Task: estimate the r2SCAN + T-matrix and Boltzmann transport result for substitutional fluorine in cubic diamond (carbon) (charge state -1, 2 unpaired electrons, free-carrier scattering neglected, defect concentration 1 × 10²⁰ cm⁻³) (remark: this method missed its lab check on dopants that give free carriers; leaves out scattering by the defect's spin or reorientation).
Answer: average inverse phonon lifetime due to defects at 4 THz 0.73 ns⁻¹, average inverse phonon lifetime due to defects at 6 THz 17 ns⁻¹, average inverse phonon lifetime due to defects at 8 THz 67 ns⁻¹, average inverse phonon lifetime due to defects at 12 THz 150 ns⁻¹, average inverse phonon lifetime due to defects at 16 THz 130 ns⁻¹ and average inverse phonon lifetime due to defects at 24 THz 120 ns⁻¹

Task: estimate the HSE06 (partly with r2SCAN force constants) + T-matrix and Boltzmann transport result for phosphorus replacing oxygen in m-hafnia (O_3c site, defect charge +5, P relaxed to an interstitial-like position next to the vacated site, n_def = 1×10²⁰ cm⁻³, without scattering by free carriers) (remark: the same calculation in r2SCAN missed its lab check on dopants that give free carriers; the defect's scattering is probably a little low; the host's anharmonic force constants fit less well than usual).
Answer: average inverse phonon lifetime due to defects at 1.5 THz 17 ns⁻¹, average inverse phonon lifetime due to defects at 2 THz 57 ns⁻¹, average inverse phonon lifetime due to defects at 3 THz 140 ns⁻¹, average inverse phonon lifetime due to defects at 4 THz 160 ns⁻¹, average inverse phonon lifetime due to defects at 6 THz 190 ns⁻¹ and average inverse phonon lifetime due to defects at 8 THz 200 ns⁻¹

Q: What does r2SCAN + T-matrix and Boltzmann transport give for substitutional rhenium in diamond cubic silicon (1E20 defects/cc, defect charge -1, free-carrier scattering off) (remark: this method missed its lab check on dopants that give free carriers)?
A: The average inverse phonon lifetime due to defects at 1 THz is 1.2 ns⁻¹, the average inverse phonon lifetime due to defects at 1.5 THz is 10 ns⁻¹, the average inverse phonon lifetime due to defects at 2 THz is 110 ns⁻¹, the average inverse phonon lifetime due to defects at 3 THz is 150 ns⁻¹, the average inverse phonon lifetime due to defects at 4 THz is 110 ns⁻¹ and the average inverse phonon lifetime due to defects at 6 THz is 91 ns⁻¹.

Task: estimate the PBEsol (partly with r2SCAN force constants) + T-matrix and Boltzmann transport result for Ti on Al's site in wurtzite AlN (P63mc) (charge +1, no free-carrier scattering, 1e20 defects/cm³) (remark: the same calculation in r2SCAN missed its lab check on dopants that give free carriers; the defect's scattering is probably a little low).
Answer: average inverse phonon lifetime due to defects at 2 THz 0.28 ns⁻¹, average inverse phonon lifetime due to defects at 3 THz 1.6 ns⁻¹, average inverse phonon lifetime due to defects at 4 THz 6.2 ns⁻¹, average inverse phonon lifetime due to defects at 6 THz 74 ns⁻¹, average inverse phonon lifetime due to defects at 8 THz 46 ns⁻¹ and average inverse phonon lifetime due to defects at 12 THz 35 ns⁻¹

Task: estimate the HSE06 (partly with r2SCAN force constants) + T-matrix and Boltzmann transport result for Nb on Zn's site in wurtzite ZnO (P63mc) (charge +3, no free-carrier scattering, 1e20 defects/cm³) (remark: the same calculation in r2SCAN missed its lab check on dopants that give free carriers; the defect's scattering is probably a little low; the change in the bonds probably reaches beyond the atoms calculated).
Answer: average inverse phonon lifetime due to defects at 1.5 THz 9.9 ns⁻¹, average inverse phonon lifetime due to defects at 2 THz 43 ns⁻¹, average inverse phonon lifetime due to defects at 3 THz 120 ns⁻¹ and average inverse phonon lifetime due to defects at 4 THz 110 ns⁻¹

Task: estimate the r2SCAN + T-matrix and Boltzmann transport result for magnesium replacing silicon in beta-silicon carbide (1E20 defects/cc, defect charge -2, free-carrier scattering off) (remark: this method missed its lab check on dopants that give free carriers; the defect's scattering is probably a little low).
Answer: average inverse phonon lifetime due to defects at 2 THz 0.062 ns⁻¹, average inverse phonon lifetime due to defects at 3 THz 0.30 ns⁻¹, average inverse phonon lifetime due to defects at 4 THz 1.1 ns⁻¹, average inverse phonon lifetime due to defects at 6 THz 12 ns⁻¹, average inverse phonon lifetime due to defects at 8 THz 94 ns⁻¹ and average inverse phonon lifetime due to defects at 12 THz 54 ns⁻¹

Q: What does HSE06 (partly with r2SCAN force constants) + T-matrix and Boltzmann transport give for aluminum replacing magnesium in magnesium oxide (MgO) (Fm-3m) (1E20 defects/cc, defect charge +1, free-carrier scattering off) (remark: the same calculation in r2SCAN missed its lab check on dopants that give free carriers; the defect's scattering is probably a little low)?
A: The average inverse phonon lifetime due to defects at 2 THz is 0.072 ns⁻¹, the average inverse phonon lifetime due to defects at 3 THz is 0.36 ns⁻¹, the average inverse phonon lifetime due to defects at 4 THz is 1.2 ns⁻¹, the average inverse phonon lifetime due to defects at 6 THz is 16 ns⁻¹, the average inverse phonon lifetime due to defects at 8 THz is 69 ns⁻¹ and the average inverse phonon lifetime due to defects at 12 THz is 69 ns⁻¹.

Task: estimate the HSE06 (partly with r2SCAN force constants) + T-matrix and Boltzmann transport result for Fe on Sn's site in rutile SnO2 (P42/mnm) (charge +1, 3 unpaired electrons, no free-carrier scattering, 1e20 defects/cm³) (remark: the same calculation in r2SCAN missed its lab check on dopants that give free carriers; the defect's scattering is probably a little low; leaves out scattering by the defect's spin or reorientation; the change in the bonds probably reaches beyond the atoms calculated).
Answer: average inverse phonon lifetime due to defects at 1.5 THz 0.60 ns⁻¹, average inverse phonon lifetime due to defects at 2 THz 2.1 ns⁻¹, average inverse phonon lifetime due to defects at 3 THz 29 ns⁻¹, average inverse phonon lifetime due to defects at 4 THz 62 ns⁻¹, average inverse phonon lifetime due to defects at 6 THz 79 ns⁻¹ and average inverse phonon lifetime due to defects at 8 THz 96 ns⁻¹

Q: What does PBEsol (partly with r2SCAN force constants) + T-matrix and Boltzmann transport give for fluorine replacing phosphorus in zinc-blende boron phosphide (neutral, F relaxed off-center, defect concentration 1 × 10²⁰ cm⁻³) (remark: the same calculation in r2SCAN missed its lab check; from a small supercell, whose images affect the defect strongly)?
A: The average inverse phonon lifetime due to defects at 1.5 THz is 0.29 ns⁻¹, the average inverse phonon lifetime due to defects at 2 THz is 1.0 ns⁻¹, the average inverse phonon lifetime due to defects at 3 THz is 8.4 ns⁻¹, the average inverse phonon lifetime due to defects at 4 THz is 190 ns⁻¹, the average inverse phonon lifetime due to defects at 6 THz is 120 ns⁻¹ and the average inverse phonon lifetime due to defects at 8 THz is 130 ns⁻¹.

Task: estimate the PBEsol (partly with r2SCAN force constants) + T-matrix and Boltzmann transport result for fluorine replacing oxygen in rutile germania (P4_2/mnm) (1E20 defects/cc, defect charge +1, free-carrier scattering off) (remark: the same calculation in r2SCAN missed its lab check on dopants that give free carriers; the defect's scattering is probably a little low).
Answer: average inverse phonon lifetime due to defects at 1.5 THz 0.13 ns⁻¹, average inverse phonon lifetime due to defects at 2 THz 0.45 ns⁻¹, average inverse phonon lifetime due to defects at 3 THz 3.1 ns⁻¹, average inverse phonon lifetime due to defects at 4 THz 15 ns⁻¹, average inverse phonon lifetime due to defects at 6 THz 32 ns⁻¹ and average inverse phonon lifetime due to defects at 8 THz 54 ns⁻¹

Task: estimate the r2SCAN + T-matrix and Boltzmann transport result for niobium replacing aluminum in alpha-aluminum oxide (R-3c) (charge state -1, 3 unpaired electrons, free-carrier scattering neglected, defect concentration 1 × 10²⁰ cm⁻³) (remark: this method missed its lab check on dopants that give free carriers; the defect's scattering is probably a little low; leaves out scattering by the defect's spin or reorientation).
Answer: average inverse phonon lifetime due to defects at 2 THz 1.4 ns⁻¹, average inverse phonon lifetime due to defects at 3 THz 10 ns⁻¹, average inverse phonon lifetime due to defects at 4 THz 72 ns⁻¹, average inverse phonon lifetime due to defects at 6 THz 230 ns⁻¹, average inverse phonon lifetime due to defects at 8 THz 150 ns⁻¹ and average inverse phonon lifetime due to defects at 12 THz 160 ns⁻¹

Task: estimate the HSE06 (partly with r2SCAN force constants) + T-matrix and Boltzmann transport result for germanium replacing phosphorus in zinc-blende aluminum phosphide (1E20 defects/cc, defect charge -1, free-carrier scattering off) (remark: the same calculation in r2SCAN missed its lab check on dopants that give free carriers; the defect's scattering is probably a little low).
Answer: average inverse phonon lifetime due to defects at 1 THz 0.11 ns⁻¹, average inverse phonon lifetime due to defects at 1.5 THz 0.78 ns⁻¹, average inverse phonon lifetime due to defects at 2 THz 4.3 ns⁻¹, average inverse phonon lifetime due to defects at 3 THz 150 ns⁻¹, average inverse phonon lifetime due to defects at 4 THz 84 ns⁻¹ and average inverse phonon lifetime due to defects at 6 THz 66 ns⁻¹